Simulation summary

Formula  Method  Remark  Dissociation energy at 0 K [eV]
dissociation of gaseous TeH(SiH3)⁻ into TeH⁻ and SiH3  ωB97M-V//ωB97X-D3(BJ)  not checked against measurements  0.72